Computed values

orthorhombic HfZrSn2O8 (space group Pmm2, No. 25)
functional: AM05
electron effective mass: 0.91 m_e

Sn3ZnO4 (space group I4mm), sheet, 2 layers
functional: PBE+D3(BJ)
mean nearest-neighbor separation: 2.101 Å
distance between the outermost atomic planes: 6.973 Å
average interlayer spacing: 4.626 Å

triclinic Hf2CN (space group P-1, No. 2), tantalum on the hafnium site (Ta_Hf) (next to 2 C and 4 N), 1 out of 16
functional: r²SCAN
substitutional energy: 1.59 eV

MgCu3 (space group R-3m), (11-20) surface, 5.4 Å film
functional: PBEsol
mean density of states in a window of roughly ±0.2 eV centred on E_F: 0.433 states/eV per atom

K2Pb2Si2O7 (space group P-3)
functional: HSEsol
theoretical widest gap in the density of states around E_F: 4.161 eV
theoretical energy gap between occupied and unoccupied states: 4.161 eV

trigonal TiTa2(0001) slab (space group P-3m1, No. 164), film 8.5 angstroms in thickness
functional: PBE
E_vac − E_F: 3.64 eV

orthorhombic HfTaSi (space group Fmmm, No. 69)
functional: PBE
remark: without LO-TO splitting
ω_max(Γ): 382 cm^-1

tetragonal Hf4TiSnSi2O16 (space group P-4m2, No. 115)
functional: LDA
arithmetic mean of the Voigt and Reuss shear moduli: 72.57 GPa
VRH Young's modulus: 197.0 GPa
largest normal-mode wavenumber at the simulation cell's Brillouin-zone center: 1022 cm^-1
energy of mixing ΔE_mix (reference states: Hf2SnSiO8 and Hf2TiSiO8, both in space group I-4m2): 3.482 meV/atom
ν (Hill average): 0.357
isotropic aggregate V_P: 6.703 km s⁻¹

monoclinic InGaSe2 (space group Cm, No. 8), two-dimensional crystal, 4-layer stack
functional: HSE06@PBE
remark: doubtful
electron affinity χ: 3.77 eV

trigonal LiBSe2(11-20) slab (space group P3m1, No. 156), film 7.0 angstroms in thickness
functional: PBE+D3(BJ)
remark: doubtful: it includes the strain energy of another functional's geometry
surface energy γ: -0.02 J/m2

HfZrBr3Cl5 (space group P1)
functional: PBE+D3(BJ)
V/N: 29.5 Å^3/atom

LaNiC2, (010) film, about 9 Å thick (on the ordered crystal's own axes), with Si for the outermost C
functional: PBEsol
mean density of states in a window of roughly ±0.2 eV centred on E_F: 0.600 states/eV per atom
spin polarisation of the electronic states near the Fermi level: -2.24 %
maximum atom-resolved spin moment: 0.073 Bohr magnetons